Computed values

When Ba3In2Ga2 (Immm) is calculated with DFT-r2SCAN, the mean Bader effective charge QB of Ba is 1.19 e, the mean Bader effective charge QB of In is -1.06 e and the mean Bader effective charge QB of Ga is -0.72 e.

We ran r2SCAN+rVV10 on Na3Pr2TmSe6 (C2/m) and found that its mean Bader effective charge QB of Na is 0.86 e, its mean Bader effective charge QB of Pr is 1.88 e, its mean Bader effective charge QB of Tm is 1.92 e and its mean Bader effective charge QB of Se is -1.38 e.

When Y3Ir8Cu (R3m) is calculated with DFT-r2SCAN, the mean Bader effective charge QB of Y is 1.78 e, the mean Bader effective charge QB of Ir is -0.70 e and the mean Bader effective charge QB of Cu is 0.28 e.

When C4H8N2O2S (P-1) is calculated with r2SCAN+rVV10, the mean Bader effective charge QB of C is 0.26 e, the mean Bader effective charge QB of H is 0.14 e, the mean Bader effective charge QB of O is -0.59 e, the mean Bader effective charge QB of N is -0.58 e and the mean Bader effective charge QB of S is 0.16 e.